Calculated properties

Formula; Case; Theory; Remark; Result
amorphous oxide of Ga and Zn in the atomic ratio 1:2; "O atom (bonded to 1 Ga and 2 Zn; 3.74 Å from the defect) at an O vacancy (charge +2; the missing O was bonded to 1 Ga and 3 Zn; nearest metals Zn at 2.3 Å, Zn at 2.4 Å, Zn at 2.7 Å, Ga at 3.0 Å and Ga at 3.5 Å)"; LAK on r²SCAN geometries; "such values missed their lab check; a learned potential made the glass"; electric quadrupole coupling constant C_Q of the O-17 nucleus -5.08 MHz
a-In–Ga–Zn–O with cation ratio In:Ga:Zn = 1:3:6; "O atom (of a hydroxyl; neighbours Zn at 1.95 Å (which has 4 O), Zn at 2.02 Å (4 O), Zn at 2.30 Å (5 O); H at 0.974 Å; 0.97 Å from the defect) at interstitial H (charge -1; as a hydroxyl; nearest metals Zn at 2.6 Å, Zn at 2.6 Å, Zn at 2.6 Å, Ga at 2.7 Å and Zn at 2.7 Å)"; LAK on r²SCAN geometries; "such values missed their lab check; a learned potential made the glass; metals trap two of the electrons, and in HSE06 such forms are almost never as stable as charge +1; includes a lasting rearrangement of the glass"; "electric quadrupole coupling constant C_Q of the O-17 nucleus -5.35 MHz; EFG asymmetry parameter η 0.60"
a-In2O3; "O atom (bonded to 3 In; 2.93 Å from the defect) at an O vacancy holding one H (charge +1; as H on metal; the missing O was bonded to 3 In; nearest metals In at 2.1 Å, In at 2.2 Å, In at 2.3 Å, In at 3.1 Å and In at 3.2 Å)"; r²SCAN; "such values missed their lab check; a learned potential made the glass"; "electric quadrupole coupling constant C_Q of the O-17 nucleus 5.55 MHz; EFG asymmetry parameter η 0.31"
a-In–Ga–Zn–O with cation ratio In:Ga:Zn = 5:1:6; "O atom (bonded to 2 In and 1 Zn; 1.52 Å from the defect) at interstitial H (charge +1; as a hydroxyl; nearest metals Zn at 2.2 Å, In at 2.5 Å, Zn at 2.5 Å, In at 2.5 Å and In at 2.6 Å)"; LAK on r²SCAN geometries; "such values missed their lab check; a learned potential made the glass"; electric quadrupole coupling constant C_Q of the O-17 nucleus 3.62 MHz
amorphous In-Ga oxide (In:Ga = 1:1); "O atom (bonded to 3 In and 1 Ga; 2.87 Å from the defect) at interstitial H (charge -1; as a hydroxyl; nearest metals In at 2.5 Å, In at 2.5 Å, In at 2.6 Å, In at 2.8 Å and Ga at 3.0 Å)"; r²SCAN; "such values missed their lab check; a learned potential made the glass; metals trap two of the electrons, and in HSE06 such forms are almost never as stable as charge +1; includes a lasting rearrangement of the glass"; "electric quadrupole coupling constant C_Q of the O-17 nucleus -2.65 MHz; EFG asymmetry parameter η 0.73"
a-In–Ga–Zn–O with cation ratio In:Ga:Zn = 2:1:3; "O atom (bonded to 1 In and 2 Ga; 3.41 Å from the defect) at an O vacancy holding one H (charge -1; as H on metal; the missing O was bonded to 2 In and 1 Ga; nearest metals In at 1.9 Å, Ga at 1.9 Å, In at 2.4 Å, Zn at 2.6 Å and Zn at 3.3 Å)"; LAK on r²SCAN geometries; "such values missed their lab check; a learned potential made the glass; it may ionize in a larger cell; metals trap two of the electrons, and in HSE06 such forms are almost never as stable as charge +1"; electric quadrupole coupling constant C_Q of the O-17 nucleus 3.49 MHz
amorphous oxide of In and Ga in the atomic ratio 1:2; "O atom (bonded to 3 In; 3.63 Å from the defect) at interstitial H (charge -1; as a hydroxyl; nearest metals Ga at 2.5 Å, In at 2.7 Å, Ga at 3.1 Å, In at 3.2 Å and Ga at 3.2 Å)"; HSE06 on r²SCAN geometries; "such values missed their lab check; a learned potential made the glass; the structure isn't a minimum in HSE06; metals trap two of the electrons, and in HSE06 such forms are almost never as stable as charge +1; includes a lasting rearrangement of the glass"; electric quadrupole coupling constant C_Q of the O-17 nucleus 4.89 MHz
a-In–Ga–Zn–O with cation ratio In:Ga:Zn = 1:2:1; "O atom (bonded to 1 In, 1 Ga and 1 Zn; 3.17 Å from the defect) at an O vacancy (charge +2; the missing O was bonded to 2 Ga and 1 Zn; nearest metals Zn at 2.1 Å, Ga at 2.3 Å, Ga at 2.9 Å, Ga at 3.0 Å and Zn at 3.7 Å)"; r²SCAN; "such values missed their lab check; a learned potential made the glass; the sign means little, as η is near 1"; "electric quadrupole coupling constant C_Q of the O-17 nucleus -4.99 MHz; EFG asymmetry parameter η 0.94"